First-principles data

DFT-r2SCAN run on Ba₂ZrTiO₆ (space group Fm3̄m, #225), neutral Ba-site vacancy, 40-atom cell, from the pure elements finished: formation energy = 9.69 eV
DFT (LDA) run on 2H-MoS₂, neutral S-site vacancy, 24-atom cell, S-rich (remark: doubtful: it includes the strain energy of another functional's geometry) finished: formation energy = 3.42 eV